Formula  Symmetry  Case  Theory  Remark  Net magnetic moment [μB/atom]  experiment
HfZrVTe6  Cm  spins alternating (110) planes  HSEsol  -  0.00  -
EuAg₂Ga₂  I4/mmm  -  WC  -  1.39  -
BaVCoP₂  I4̄m2  -  MS-B86bl  -  0.39  -
Ni5S  P-1  on the lattice of Pd5S  HISS  doubtful: the cells may differ in a second way, such as a distortion that only some of them made, so their differences needn't come from the stated change  0.72  -
L12-ordered Fe₃Pt  -  moments aligned in the same direction  mBEEF  -  2.31  Fe3Pt (Cu3Au (L1_2) type, ordered, Pm-3m): saturation moment per atom = 2.2 μB (extrapolated to 0 K, magnetization)
Mn₇Al₂O₆  C2/m  -  DFT-r2SCAN  -  1.83  -
CmPt2  Fd-3m  at 12 GPa  N12  -  2.29  -
UAu2  P6/mmm  -  PBEsol+SOC  not the ground state  0.66  -
TiV3Mn4  C2/m  -  DFT-r2SCAN  doubtful  0.10  -
CrGa  Fd3̄m  -  DFT-r2SCAN  -  0.00  -
PuGa₂  P6/mmm  (112̄0) plane strained biaxially by +2.25%  DFT-PBEsol  -  1.86  -
CrPt  P4/mmm  uniaxially strained by -3% along [001]  DFT-r2SCAN  -  0.00  -
Mn2CuSnS4  I-42m  -  DFT-PBEsol  -  0.00  -
SrMnZnSb  P4/nmm  -  DFT-PBEsol  not the ground state  0.52  -
FePbGe  Ima2  -  DFT-PBEsol  -  0.55  -
CoPt  P3̄m1  (0001) plane strained biaxially by -0.5%  DFT (LDA)  -  1.02  unstrained CoPt (L1_0, P4/mmm): saturation moment per atom = 0.95 μB (sample only partially ordered, neutron diffraction)